With RPBE on rescaled r²SCAN geometries, we obtain for the Cl-Cl pair (Cl off-centre on a vacant Ru site) in Ru [P63/mmc] (96-site supercell, 2.75 Å apart, on lattice sites 2.65 Å apart, sharing no host neighbours, each Cl beside 4 Ru) (remark: the same calculation in r2SCAN missed its lab check on indium's pairs in Cu and Ag; may include binding to the vacancy beside Cl) a pair binding energy (positive when binding is favorable) of 0.961 eV.